Simulation summary

[ωB97X-D3(BJ)] gaseous GeH3F⁺, doublet, rearranged, cation of: fluorogermane: ZPE = 0.688 eV, lowest harmonic vibrational frequency = 159 cm⁻¹, highest vibrational frequency in the harmonic approximation = 3876 cm⁻¹
[rev-vdW-DF2] the reaction CHCHC(O)CHCC* → CCHC(O)CHCC* + H* on Rh(211) (remark: not checked against measurements): ΔE_rxn (species adsorbed separately) = -0.26 eV
[r²SCAN+rVV10] initially bare Ge(100), with buckled dimers (p(2×2)), after adsorbing 1.6 F per nm², removal of one surface atom as GeF2(g), 1.28 nm² cell (remark: not checked against measurements; an upper bound): E_removal (easiest site found, any ligands from the surface) = 3.29 eV
[r²SCAN+rVV10] clean (100) surface of CoO, reaction Co* + 2 Hacac(g) → Co vacancy holding 2 H + Co(acac)2(g) at a top Co atom (originally bonded to 5 O), 1.42 nm² surface cell (remark: this method missed its lab check on which materials etch; a structure isn't fully relaxed; another spin state is close in energy): ΔE_overall per atom removed = -0.48 eV
[r²SCAN+rVV10] 5-cation-layer unsupported (110) slab of polar Pmn2_1 HfO2, planes indexed using lattice constants 3.4, 5.1, 3.8 Å, after adsorption of 2 H2O on each face of the 47 Å² cell (remark: the same calculation in HSE06 missed its lab check; sensitive to the arrangement of H; the k-mesh can miss a band edge): bulk-referenced IP of the surface with the higher vacuum energy = 6.84 eV, E_vac − E_VBM(bulk) on the side with the lower vacuum level = 6.81 eV
[r²SCAN+rVV10 on r²SCAN geometries] single Ru interstitial in silicon-rich amorphous SiN:H with 13% H content, charge 0 e, most stable site in each amorphous cell, cell-averaged (remark: not checked against measurements; the glass is a bond-switching model): solution energy relative to bulk Ru = 0.46 eV, solution energy relative to a free ruthenium atom = -6.21 eV
[r²SCAN on HSE06 geometries] theta-aluminum(III) oxide, V_Al, charge -2, spin 1/2, on the Al site with 4 O at a mean 1.77 Å, about Cs symmetry, nucleus: Al with 6 O at 1.84 to 1.96 Å, part of the defect, 3.55 Å from the atom with the most spin: ²⁷Al quadrupolar coupling constant = 4.92 MHz, net unpaired spin inside the atomic Voronoi polyhedron = 0.000 electrons
[r²SCAN+rVV10] adsorbate-free GaN(10-10) at an in-plane lattice strain of −3.0%, neutral Mg atom on Ga's site, 1.24 nm² surface cell: average distance from the magnesium atom in the uppermost atomic layer to the host atoms bonded to it = 2.00 Å, mean Mg–host bond distance with Mg in the 2nd atomic layer = 2.02 Å, average bond length between Mg in the third atomic layer and its host neighbors = 2.02 Å, mean length of the Mg atom's bonds to the host (in the fourth atomic layer) = 2.01 Å, d_avg of the Mg–host bonds with Mg in atomic layer 6 = 2.00 Å
[transition-state theory on HSE06-D3(BJ)//r²SCAN+rVV10 with a ωB97M-V cluster correction] otherwise H-covered Si(001)-2×1, reaction H* + Cl* → HCl(g) (recombinative desorption) at neighbouring atoms of two dimers in one row (Si-H and Ge-Cl), 2.36 nm² cell (remark: r2SCAN+rVV10 missed its lab check on barriers; a lower path may exist; the saddle may be that of another motion): base-10 logarithm of the barrier-crossing rate constant in s⁻¹ at 400 °C = -6.0, base-10 logarithm of the barrier-crossing rate constant in s⁻¹ at 600 °C = -1.2, base-10 logarithm of the barrier-crossing rate constant in s⁻¹ at 800 °C = 1.7, base-10 logarithm of the barrier-crossing rate constant in s⁻¹ at 1000 °C = 3.8
[r²SCAN with semicore states] amorphous ternary oxide containing indium and zinc in a mole ratio of 1 to 1, Zn atom (bonded to 4 O at 1.95 to 2.01 Å), non-defective cell, melt-quench realization 2 (remark: such values missed their lab check; a learned potential made the glass): ⁶⁷Zn NQCC (C_Q) = 35.5 MHz
[r²SCAN+rVV10] native oxide of molybdenum, modeled as amorphous MoO3 with 4.1 OH per nm², reaction O-H* + HfCp2Me2 → O-Hf(C5H5)Me2* + CpH (HfCp2Me2 = bis(cyclopentadienyl)dimethylhafnium), 1.46 nm² supercell (remark: not checked against measurements; one patch of a glass that a learned potential made): reaction energy from the separated reactants to the separated products = -0.67 eV
[LAK] Ge4 Y5 (Cmce, orthorhombic), relaxed using the r2SCAN functional, b the shortest axis and a the longest: ballistic-limit conductance per cross-sectional area, current crossing the (111) plane = 0.253 ×10¹⁵ S/m²
[PBEsol ΔSCF on r²SCAN+rVV10 geometries] amorphous SiO2 surface with OH at an areal density of 4.1 nm⁻², O atom (in C2H8NOSi; bonded to H and Si; accepting an H bond from O, donating an H bond to O) of the adsorbed product of the step O-SiH(NMe2)2* + H2O → O-SiH(NMe2)(OH)* + HNMe2 (earlier: SiH(NMe2)3 binds at O-H and loses NMe2 as HNMe2), at a coverage of 0.69/nm² (remark: its lab check passed, but had no case like this; one small patch, and a learned potential made the glass; the surface is metastable, as it has a lower form; the product may have lower forms): O 1s binding energy (referenced to the vacuum level of the adsorbate-free surface, calibrated to one measured line) = 538.03 eV, EB(O 1s) − EB(substrate O 1s) = -0.13 eV
[B2GP-PLYP-D3(BJ)//ωB97X-D3(BJ)] gas-phase dissociative ionization e⁻ + ZnMe(tBu) → Zn(tBu) + CH3⁺ + 2 e⁻ (remark: not checked against measurements): thermochemical onset at 0 K = 12.65 eV
[r²SCAN+rVV10//rev-vdW-DF2] reaction NbCp(CO)4(g) + 2 SiH3CH3(g) → NbSi2(s) + 5/3 CH3CCH(g) + 4 CO(g) + 7/6 H2(g) + 2 CH4(g) (remark: this method missed its lab check, putting depositions too far uphill): ΔE_elec of reaction = 3.83 eV, Gibbs free energy change at 200 °C for gaseous reactants and products each at 1 bar = -0.16 eV, Gibbs free energy change at 300 °C for gaseous reactants and products each at 1 bar = -0.96 eV, Gibbs free energy change at 400 °C for gaseous reactants and products each at 1 bar = -1.74 eV
[one-shot HSE06 on r²SCAN+rVV10 orbitals and geometries] unsupported 16-cation-layer Hf0.5Zr0.5O2 (100) slab cleaved from the tetragonal P42/nmc phase, pristine surface, alternating planes of hafnium and zirconium, indexed using lattice parameters 3.6, 3.6 and 5.2 Å (remark: this method missed its lab check; the k-mesh can miss a band edge): mean bulk-based ionization potential (IP) of the top and bottom surfaces = 6.90 eV
[r²SCAN+rVV10] hydrogenated amorphous silicon carbide (SiC:H) with 42% H (modelled as Si40C44H60), one NH3 molecule, at one cell's bottleneck, centred 1.47 Å from the nearest atom of the undisturbed glass, closest contact H to H 1.69 Å, at the transition state (remark: the glass is a bond-switching model; a lower path may be missing): ω_harm of the guest (7th highest mode, fixed host) = 470 cm⁻¹, ω_harm of the guest (8th highest mode, fixed host) = 360 cm⁻¹, ω_harm of the guest (9th highest mode, fixed host) = 320 cm⁻¹, ω_harm of the guest (10th highest mode, fixed host) = 240 cm⁻¹, ω_harm of the guest (11th highest mode, fixed host) = 220 cm⁻¹
[B2GP-PLYP-D3(BJ)//ωB97X-D3(BJ)] gas-phase ion-pair formation e⁻ + In(C5Me5)Me2 → InMe2⁺ + C5Me5⁻ + e⁻ (remark: not checked against measurements): thermochemical onset at 0 K = 6.95 eV
[detailed balance with unit sticking on optB88-vdW//rev-vdW-DF2] Al[CH3CH(CH2)CH3]3 adsorbate on IrAl(110) with mixed Al/Ir termination (remark: the same calculation in rev-vdW-DF2 missed its lab check on binding energies): log10 k_des(200 °C) in s⁻¹ = -1.5, log10 k_des(300 °C) in s⁻¹ = 2.2, log10 k_des(400 °C) in s⁻¹ = 4.7
[PBEsol ΔSCF on r²SCAN+rVV10 geometries] Si(100)-(2×1) with the dangling bond of every dimer atom saturated by one H, C atom (in C3H6O2; bonded to 3 H and C) of reacted EtCOOH (inserted into a surface Si-Si bond), at a coverage of 0.85/nm² (remark: other products may be lower): C 1s binding energy (referenced to the vacuum level of the adsorbate-free surface, calibrated to one measured line) = 289.97 eV
[HSE06 on r²SCAN geometries] amorphous ternary oxide containing gallium and zinc in a mole ratio of 2 to 1, Ga atom (neighbours O at 1.85, 1.86, 1.99, 2.02 and 2.05 Å; nearest metal Ga at 2.72 Å; 2.43 Å from the defect) at an O vacancy (charge +1; the missing O was bonded to 2 Ga and 1 Zn; nearest metals Ga at 1.9 Å, Zn at 2.3 Å, Ga at 2.4 Å, Ga at 2.9 Å and Ga at 3.3 Å) (remark: a learned potential made the glass; this form is never the stable one in HSE06): local s spin magnetization inside the PAW sphere = 0.002 electrons, p-orbital spin population in the atom's PAW sphere = 0.003 electrons, d component of the site-projected spin magnetisation (PAW sphere) = 0.002 electrons
[HSE06] GaP (gallium monophosphide), P_i, charge 0, spin 1/2, about Cs symmetry, nucleus: P with 1 P at 2.10 Å and 1 Ga at 2.24 Å, part of the defect and with the most spin: net unpaired spin inside the atomic Voronoi polyhedron = 0.545 electrons, integrated s spin density inside the atomic PAW sphere = 0.009 electrons, p-orbital spin population in the atom's PAW sphere = 0.293 electrons, Nd↑ − Nd↓ in the atom's PAW sphere = 0.002 electrons
[r²SCAN] polar orthorhombic (Pca21) HfO2 with La on 6.25% of the cation sites and Mo on 3.12% of the cation sites, zero stress, single Hf29La2MoO64 SQS, homogeneous polarization switching via the tetragonal phase (remark: the same calculation in r2SCAN+rVV10 missed its lab check; real films switch at far lower fields): intrinsic Ec from the steepest slope of the path (forward) = 10.9 MV/cm, intrinsic coercive field from the maximum slope of the switching path, backward = 12.3 MV/cm
[HSE06] 4H-carborundum, H_i-P_Si, 4H polytype, charge +1, spin 1/2, on the hexagonal site of Si, about C3v symmetry, nucleus: Si with 4 C at 1.86 to 1.93 Å, 2.65 Å from the atom with the most spin, mean of 3 alike (remark: this charge is never the stable one; the isotropic part lacks core polarization): isotropic part of the ²⁹Si hyperfine tensor = -42.7 MHz, A_dip(²⁹Si) (A∥ = A_iso + 2A_dip) = -1.20 MHz
[r²SCAN+rVV10] InAs (indium monoarsenide), Au_In (remark: the spin is unsure): number of unpaired spins in charge state -1 = 1, Au local moment for q = -1 (PAW sphere) = 0.14 Bohr magnetons
[HSE06 on r²SCAN geometries] low-density non-crystalline InGaZnO4 (mass density 4.75 g/cm³), O atom (bonded to 2 Ga and 1 Zn; 2.73 Å from the defect) at an O vacancy (charge +2; the missing O was bonded to 1 In, 1 Ga and 1 Zn; nearest metals Zn at 1.7 Å, In at 2.3 Å, Ga at 2.3 Å, Ga at 3.3 Å and Zn at 3.5 Å) (remark: such values missed their lab check; a learned potential made the glass; the sign means little, as η is near 1): nuclear quadrupole coupling constant C_Q of ¹⁷O = -5.36 MHz
[LAK on r²SCAN geometries] amorphous In-Ga-Zn oxide (In:Ga:Zn = 1:3:6), O atom (bonded to 2 In and 1 Zn at 1.96 to 2.24 Å), defect-free, quenched sample 1 (remark: such values missed their lab check; a learned potential made the glass): nuclear quadrupole coupling constant C_Q of ¹⁷O = -4.11 MHz
[r²SCAN-D4//ωB97X-D3(BJ)] gas-phase dissociative ionization e⁻ + Y(tBu)Cl2 → Y(tBu)Cl + Cl⁺ + 2 e⁻ (remark: not checked against measurements): thermochemical onset at 0 K = 18.39 eV
[a collision-limit estimate on PBE0-D3(BJ)] gas-phase reaction SiMe → Si + Me (remark: not checked against measurements): log₁₀ of the upper-bound high-pressure-limit rate coefficient in s⁻¹ at 200 °C = -16.3, log₁₀ of the upper-bound high-pressure-limit rate coefficient in s⁻¹ at 300 °C = -10.6, log₁₀ of the upper-bound high-pressure-limit rate coefficient in s⁻¹ at 400 °C = -6.7
[PBEsol] isolated Bi adatom on Ir(111) (remark: the same calculation in r2SCAN+rVV10 missed its lab check on barriers): hopping barrier along the easiest diffusion direction = 0.242 eV
[r²SCAN+rVV10] pristine Cu(111), P atom (bonded to 3 Cl, and to Cu of the surface) of intact adsorbed PCl3, at a coverage of 1.14/nm² (remark: at best metastable, as a reacted form is lower): d_P-Cl = 2.06 Å, adsorbate–substrate bond distance d(P–Cu) = 2.18 Å, z − z(top heavy atom of the adsorbate-free surface) = 2.2 Å
[optB88-vdW//rev-vdW-DF2] SiH3I(ads) → SiH3(ads) + I(ads) on CoSi(100) with mixed Co/Si termination (remark: the same calculation in rev-vdW-DF2 missed its lab check; it probably has a faster way to split): activation barrier relative to the adsorbed reactant = 0.26 eV, transition-state level on the energy profile, with the gas-phase reactant as zero = -1.69 eV